DFT results

Calculations on Ca3TeO6 in P21/c with r2SCAN+rVV10 yield a bulk modulus of 130 GPa. With r2SCAN+U, we obtain for Co3Li3Ge6O16 in P2_1, #4 a bulk modulus of 151 GPa. Calculations on BiLiSi2O6 in C2/c, #15 with r²SCAN yield a bulk modulus of 78 GPa. Calculations on L21 GaNbNi2 with r²SCAN yield a bulk modulus of 203 GPa. With r2SCAN+rVV10, we obtain for GaAuTe2 in Ibam, #72 a bulk modulus of 26 GPa. With r²SCAN, we obtain for Sc4SiS2 in Cmcm, #63 a bulk modulus of 95 GPa. Calculations on InPb4Te5 in I4/mmm, #139 with r2SCAN+rVV10 yield a bulk modulus of 45 GPa. Calculations on Bi2O2Se in I4/mmm with r²SCAN yield a bulk modulus of 87 GPa. With r²SCAN, we obtain for In2Mg3S6 in R3, #146 a bulk modulus of 37 GPa. With r²SCAN, we obtain for CoLu2Ge6 in Amm2, #38 a bulk modulus of 94 GPa. Calculations on HgMg3Te4 in I-42m, #121 with r2SCAN+rVV10 yield a bulk modulus of 40 GPa. Calculations on Mn3GeN in I4/mcm with r²SCAN yield a bulk modulus of 104 GPa.